Calculated properties

Task: estimate the DD-RSH-CAM result for the point defect Ir_Ti in tetragonal TiPbO3 [P4mm, #99].
Answer: distance from the Ir atom to its nearest neighbour, O (charge +2) 1.76 Å, displacement of the Ir atom from the lattice site (charge +2) 0.39 Å, distance from the Ir atom to its nearest neighbour, O (charge +1) 1.75 Å, displacement of the Ir atom from the lattice site (charge +1) 0.38 Å, distance from the Ir atom to its nearest neighbour, O (charge 0) 1.86 Å and displacement of the Ir atom from the lattice site (charge 0) 0.35 Å